Simulation summary

CH3OH(ads) on Co(0001) was studied in r2SCAN+rVV10//rev-vdW-DF2 (remark: the same calculation in rev-vdW-DF2 missed its lab check), where its binding energy to the surface (negative if bound) equals -0.70 eV and its reaction energy to form it from the gases CH4, H2O and H2 equals 0.58 eV.
Within r2SCAN-D4//ωB97X-D3(BJ), the gas-phase dissociative electron attachment e⁻ + AlMe2(NEtMe) → AlMe(NEtMe) + CH3⁻ (remark: not checked against measurements) is found to have a 0 K thermochemical limit for the reaction of 3.41 eV.
Within r²SCAN, a H–Al defect pair (H_{i}–Al_{Hf}) in HfZrO4 (Pc) (polar orthorhombic phase, Hf and Zr in alternate (001) planes, charge 0, atom: O with 1 Hf at 2.04 Å and 2 Zr at 2.05 to 2.16 Å, 1.8 Å from the defect) is found to have a ground-state Bader charge of O of -1.30 e and a Bader charge difference Δq of O (defective minus pristine crystal) of 0.04 e.
Within r²SCAN, a Zn atom (bonded to 4 O; 3.63 Å from the defect) at an O vacancy (charge +2; the missing O was bonded to 2 In and 2 Zn; nearest metals Zn at 2.3 Å, In at 2.5 Å, In at 2.7 Å, Zn at 3.1 Å and Zn at 3.2 Å) in amorphous In-Zn oxide (In:Zn = 1:1) (remark: not checked against measurements; a learned potential made the glass; without the cell's charged background, about 0.2 eV higher per unit of positive charge; with the core hole its sign may differ) is found to have an initial-state Zn 1s core-level binding energy shift relative to the Zn average in the defect-free film of 0.31 eV and a ΔE_B(Zn 1s, initial state) with respect to the same site in the defect-free cell of 0.00 eV.
The reaction Si-H* + SiMe3(NMe2) → Si-SiMe3* + HNMe2 (ligand exchange on a hydrogen-ended surface) on Si(100)-(2×1)-H with singly H-terminated dimer atoms (A = 1.18 nm² per surface cell) was studied in rev-vdW-DF2//r2SCAN+rVV10 (remark: not checked against measurements), where its adsorption energy before reaction, E(adsorbed) − E(separated) equals -0.45 eV, its E(separated products) − E(separated reactants) equals 0.04 eV, its reaction energy ΔE, separated reactants → adsorbed products (before desorption) equals -0.25 eV and its energy needed to release the adsorbed product into the gas phase equals 0.29 eV.
Nb3Se4 (P63/m) (structure optimized with r2SCAN) was studied in HSE06 + Boltzmann transport with a constant relaxation time (remark: the same calculation in r2SCAN missed its lab check on Hall coefficients for a constant mean free path; the mean Hall coefficient's sign depends on the scattering that is assumed; so anisotropic that a polycrystal's value can lie far from the mean; numerically unsure, as it hardly conducts in one direction), where its ordinary Hall effect (OHE) coefficient in a weak a-axis magnetic field at 295 K (negative for electrons) equals -15.6 ×10⁻¹⁰ m³/C, its ordinary weak-field Hall coefficient at 295 K with the field along the c axis (negative for electron-like carriers) equals 66.0 ×10⁻¹⁰ m³/C and its 295 K ordinary Hall coeff. (low field, avg. over directions, − for electrons, + for holes) equals 11.6 ×10⁻¹⁰ m³/C.
Within r²SCAN, an O atom (bonded to 4 Zn; 3.76 Å from the defect) at interstitial H (charge -1; as a hydroxyl; nearest metals Zn at 2.2 Å, Zn at 2.3 Å, Zn at 2.4 Å, Zn at 2.6 Å and In at 2.8 Å) in non-crystalline In-Zn oxide of metal composition In:Zn = 1:3 (remark: such values missed their lab check; a learned potential made the glass; it may ionize in a larger cell; metals trap two of the electrons, and in HSE06 such forms are almost never as stable as charge +1) is found to have a C_Q (e²qQ/h) of ¹⁷O of 2.24 MHz and an electric-field-gradient (EFG) asymmetry η of 0.45.
polar o-HfO2 with 6.25% of the cations replaced by Y and 1.56% of the O sites left vacant as compensation ((001)-oriented film, ε = -3% (biaxial), one Hf30Y2O63 special quasirandom structure, monodomain, x1 along the long cell axis, x3 along P referenced to fluorite) was studied in LDA (remark: not checked against measurements), where its piezoelectric modulus e31 equals -0.30 C m⁻², its piezoelectric modulus e32 equals -1.57 C m⁻², its piezoelectric modulus e15 equals 0.14 C m⁻² and its piezoelectric modulus e24 equals 0.90 C m⁻².
An O atom (bonded to 4 In at 2.16 to 2.41 Å) in amorphous multicomponent oxide with In, Ga and Zn cations in a mole ratio of 10:1:1 (defect-free quenched configuration #2) was studied in r²SCAN (remark: such values missed their lab check; a learned potential made the glass), where its C_Q (e²qQ/h) of ¹⁷O equals -1.44 MHz and its electric-field-gradient (EFG) asymmetry η equals 0.84.
Within rev-vdW-DF2, the reaction cyclo[CH2CH2CH2CH2CH]* → cyclo[CH2CH2CH2CHCH]* + H* on Si-terminated HfSi(210) (axes b < c < a) (remark: not checked against measurements) is found to have a reaction energy at infinite separation of the adsorbed species of 0.03 eV.
Within r2SCAN with HSE06 band edges, an In atom occupying a Hf lattice site in HfO2 (P42/nmc) (remark: a further charge may be stable; this method missed its lab check) is found to have a most positive stable charge of -1 e and a lowest charge state that is stable of -3 e.
Within r2SCAN+rVV10, atomic O adsorbed on amorphous Si3N4 with 4.3 NH2 and 4.3 NH per nm² (coverage of 0.86 nm⁻²) (remark: not checked against measurements; one small patch, and a learned potential made the glass; the surface is metastable, as it has a lower form; a bond of the surface opens) is found to have a ΔE_ads (negative means binding) of -3.48 eV and an adsorption energy relative to ½ O2 of -0.65 eV.
an isolated pair of neutral Nb and Tl atoms (lowest electronic state found, relative to the separate atoms) was studied in scalar-relativistic r2SCAN (remark: not checked against measurements), where its interatomic potential at 0.8 Å equals 734.1 eV, its interatomic potential at 0.9 Å equals 448.0 eV and its interatomic potential at 1 Å equals 281.5 eV.
Within r2SCAN+rVV10//rev-vdW-DF2, CH2CH(CH)O(a) → CH2CH(C)O(a) + H(a) on the Mo(321) facet (remark: not checked against measurements) is found to have a reaction energy at infinite separation of the adsorbed species of -0.80 eV.
the gas-phase dissociative ionization e⁻ + ZrH2F → ZrH2⁺ + F + 2 e⁻ was studied in r2SCAN-D4//ωB97X-D3(BJ) (remark: not checked against measurements), where its 0 K thermochemical limit for the reaction equals 14.01 eV.
The reaction Al(CH3)* + 2 F* → Al vacancy + AlF2(CH3)(g) at a top Al atom (originally bonded to 5 F) on AlF3 (amorphous) (surface area of 1.39 nm² per cell) was studied in rev-vdW-DF2//r2SCAN+rVV10 (remark: not checked against measurements; one site of one small amorphous model), where its etch product desorption energy equals 3.54 eV.